First-principles data

wurtzite-phase AlN(0001) film with top and bottom MoSi$_{2}$(110) electrodes shorted together, 8 cation planes thick, tetragonal MoSi2 strained to fit the film, abrupt single-domain model by LDA on r²SCAN+rVV10 geometries (remark: not checked against measurements; an electrode reconstructed) => internal electric field along the film normal (positive along the polarization) -0.4 MV/cm
diamond (carbon), Pb$_{C}$ defect by DD-RSH-CAM (remark: spin-orbit coupling matters here, and is left out; not converged with the cell's size) => trap level E$_{t}$ − E$_{v}$ (+/0) 0.45 eV, trap depth E$_{c}$ − E$_{t}$ (+/0) 5.11 eV
the gas-phase reaction YCl2(NCO) → YCl2 + NCO by a collision-limit estimate on CCSD(T)//PBE0-D3(BJ) (remark: not checked against measurements) => log₁₀ of the upper-bound high-pressure-limit rate coefficient in s⁻¹ at 200 °C -38.7, log₁₀ of the upper-bound high-pressure-limit rate coefficient in s⁻¹ at 300 °C -28.7, log₁₀ of the upper-bound high-pressure-limit rate coefficient in s⁻¹ at 400 °C -21.8
amorphous In-Ga-Zn oxide (In:Ga:Zn = 1:1:2), O atom (bonded to 1 Ga and 2 Zn at 1.82 to 1.95 Å), defect-free, quenched sample 4 by HSE06 on r²SCAN geometries (remark: such values missed their lab check; a learned potential made the glass) => ¹⁷O quadrupolar coupling constant C_Q 4.52 MHz
amorphous SiO2, one Ne atom, at one cell's bottleneck, in a ring of 9 Si and 9 O atoms, centred 2.22 Å from the nearest atom of the undisturbed glass, closest contact Ne to O 2.41 Å by r²SCAN+rVV10 (remark: a learned potential made the glass) => hopping distance for the barrier crossing 4.8 angstrom, greatest start-to-end displacement of an atom of the glass matrix in the activated hop 0.1 angstrom, energy barrier for that single jump from its higher-energy side at coarser settings 0.41 eV, barrier height of that single hop above the lower of its two minima, at coarser numerical settings 0.42 eV
amorphous InGaZnO4 with 6.9 OH per nm², surface In atom (bonded to 4 O, and to Cl of the adsorbate; 1.3 Å below the adsorbate-free surface's top heavy atom) beside reacted SiMe3Cl (split into C3H9Si (on O) and Cl (on In)), coverage 0.86 per nm² by r²SCAN ΔSCF on r²SCAN+rVV10 geometries (remark: its lab check passed, but had no case like this; one small patch, and a learned potential made the glass; the surface is metastable, as it has a lower form; its calibration, in a metal, may not carry over; other products may be lower) => In 3d5/2 XPS binding energy referred to the vacuum level of the surface before adsorption and calibrated to a single measured peak 449.71 eV
C-type yttrium sesquioxide, Cu$_{i}$ defect by hybrid DFT (HSE06) (remark: a lower state may be missing; the guest may have taken a host atom's site; the carriers may be the host's own; less sure for a partly filled d or f shell; the host's gap may be too narrow; this method missed its lab check) => trap level E$_{t}$ − E$_{v}$ (+/-) 4.61 eV, trap depth E$_{c}$ − E$_{t}$ (+/-) 1.05 eV
SiC (carborundum) in P6$_{3}$mc, Te on Si's site at the double Shockley stacking fault (6,2) on (0001), 4H structure, stacking in Zhdanov notation toward the Si-polar face, net charge 0, ΔE = E(site) − E(bulk h site) by HSE06 on r²SCAN geometries (VASP) (remark: not checked against measurements; the charge may not stay on the guest; a lower structure may be missing) => site energy at 0.9 Å from the fault center toward the anion face (cubic stacking) -0.394 eV, segregation energy in a cubic-stacked layer 1.6 Å from the fault centre towards the cation face -0.365 eV
α-germanium, I$_{Ge}$ defect, μ$_{i}$ = μ$_{i}$(pure element) for every species by r²SCAN with HSE06 band edges (remark: an unsure finite-size correction; not checked against measurements) => formation energy for E$_{F}$ in the middle of the band gap 3.54 eV, favoured charge state with the Fermi energy at the middle of the band gap 1 e
hydroxylated ($\bar{1}$11) surface of monoclinic HfO$_{2}$ with 2.3 terminal and 2.3 bridging OH groups per nm², C atom (in C9H24HfN3; bonded to 3 H and N; one of 3 alike) of the adsorbed product of the step O-H* + Hf(NEtMe)4 → O-Hf(NEtMe)3* + HNEtMe, adsorbed at an areal density of 0.76/nm² by HSE06 ΔSCF on r²SCAN+rVV10 geometries (remark: its lab check passed, but had no case like this; the product may have lower forms) => C 1s XPS binding energy referred to the vacuum level of the surface before adsorption and calibrated to a single measured peak 290.71 eV
the gas-phase ligand exchange MoO2Br2 + Al(CH3)3 → MoO2(CH3)Br + Al(CH3)2Br by ωB97M-V//ωB97X-D3(BJ) (remark: not checked against measurements) => ΔH$_{rxn}$ at 298 K -50.5 kJ/mol, ΔG$_{rxn}$ (100 °C, 1 bar) -55.3 kJ/mol, ΔG$_{rxn}$ (200 °C, 1 bar) -57.0 kJ/mol, ΔG$_{rxn}$ (300 °C, 1 bar) -58.8 kJ/mol, ΔG$_{rxn}$ (400 °C, 1 bar) -60.7 kJ/mol
gaseous MgMe2, name: dimethylmagnesium by binary-encounter-Bethe (BEB) theory on Hartree-Fock orbitals with an ωB97M-V threshold (remark: not checked against measurements) => peak total electron-impact ionisation cross-section 9.54 Å², electron energy at the peak of the ionisation cross section 62 eV
atomic N overlayer on the Al-Ir co-terminated (110) face of IrAl, periodic surface cell of 1.02 square nanometres by rev-vdW-DF2 (remark: the surface itself rearranges; lies above a mixture of thinner and denser layers in rev-vdW-DF2) => work function Φ at 7.8 nm⁻² 4.91 eV, mean Bader charge per adsorbate at 7.8 per nm² -1.67 e, work function Φ at 9.8 nm⁻² 4.64 eV, mean Bader charge per adsorbate at 9.8 per nm² -1.68 e
bare (100) face of TiN vs. amorphous SiO$_{2}$ with 4.1 OH per nm², initial uptake of TiCl4 after the inhibitor acetic acid (100 Pa; a layer with a one-molecule gap in each cell wherever it stays), precursor pressure of 10 Pa by transition-state theory on optB88-vdW//r²SCAN+rVV10 (no better than guessing on published processes) (remark: r2SCAN+rVV10 missed its lab check on sticking probabilities; first steps on ideal surfaces, not a film's selectivity; one patch of a glass that a learned potential made; the slab has a lower form; this approach missed its lab check on selectivity; uptake on TiN(100) is rough) => decimal log of the ratio of uptake rates on TiN(100) and on SiO$_{2}$ at 150 °C 3.6
H/Si(111) at a coverage of one H on every top-layer Si atom, etch step (*Si)SiH2Cl + HF(g) + H2O(g) → *SiH + H2O(g) + SiH2ClF(g) (HF breaking the last Si-Si back bond, with H2O as the proton's relay), lateral cell size: 1.15 nm² by r²SCAN+rVV10 => ΔE$_{ZPE}$, adsorbed reactant to TS 0.04 eV, ZPE(TS) − ZPE(separated reactants) 0.19 eV, ΔZPE for co-adsorption of both molecules prior to reaction 0.14 eV, ΔZPE of reaction (isolated reactants to isolated products) 0.02 eV
gaseous P(vinyl), name: vinylphosphorus by PBE0-D3(BJ)//ωB97X-D3(BJ) => electronic energy of the triplet state with respect to the singlet state 0.25 eV
reaction Rh(MeCp)* + O* → Rh* + cyclo[C(CH3)(O)CHCHCHCH]* on Rh(111) by RPBE//rev-vdW-DF2 (remark: this method puts whole depositions too far uphill) => reaction energy E$_{rxn}$, non-interacting separate adsorbates 1.67 eV
one Ti atom on free-standing monolayer 1H-MoS2 with two S vacancies, one in each face and as close as they can be, where it lands by r²SCAN+rVV10 (remark: this method missed its lab check) => absolute out-of-plane displacement from the sheet mid-plane 1.82 angstrom
all-amorphous SiO$_{2}$/InGaZnO$_{4}$ layer stack, interface (2) by DFT (r2SCAN) (remark: one small model of the interface; the same calculation in HSE06 missed its lab check) => VB offset (positive when the VBM of a-InGaZnO$_{4}$ lies above that of a-SiO$_{2}$) 1.17 eV, conduction band minimum of amorphous SiO$_{2}$ relative to the conduction band minimum of amorphous InGaZnO$_{4}$ 3.69 eV
formation of the O⁺ fragment ion from gaseous WO$_{2}$I⁺ by neutral loss of WOI by ωB97M-V//ωB97X-D3(BJ) (remark: not checked against measurements) => dissociation energy at 0 K 11.52 eV
rock-salt AlN doped with 6.25 at.% B (cation basis), relaxed lattice parameters and positions (zero stress), one Al$_{45}$B$_{3}$N$_{48}$ SQS, no configurational averaging by r²SCAN+rVV10 => effective coordination of Al atoms 5.8, mean bond length of aluminum atoms 2.013 angstrom, effective coordination of B atoms 3.0, mean bond length of boron atoms 1.501 angstrom, effective coordination of N atoms 4.9, mean bond length of nitrogen atoms 1.915 angstrom
gaseous SiH2(CO), name: carbonyldihydridosilicon by ωB97M-V//ωB97X-D3(BJ) (remark: not checked against measurements) => vertical IE 8.98 eV, adiabatic ionisation energy 8.47 eV, adiabatic electron affinity (AEA) 0.50 eV, vertical photodetachment energy of the anion 1.32 eV
β-ZrF$_{4}$ (100) facet, ligand transfer F* + Si(CH3)3(NMe2) → NMe2* + SiF(CH3)3, which hands NMe2 to a top Zr atom (originally bonded to 6 F), in-plane supercell area: 1.54 nm2 by HSE06-D3(BJ)//r²SCAN+rVV10 (remark: not checked against measurements) => reactant adsorption energy before reaction (negative means binding) -1.56 eV, E$_{rxn}$, isolated reactants to isolated products -0.35 eV, E(adsorbed products) − E(separated reactants) -1.12 eV, product desorption energy 0.77 eV
polar orthorhombic (Pca21) HfO2 with Mg on 6.25% of the cation sites and compensating vacancies on 3.12% of the O sites, (001) film at 0% biaxial strain, one quasi-random Hf30Mg2O62 cell by DFT-LDA (remark: not checked against measurements) => computed bandgap (counting any defect levels) 3.84 eV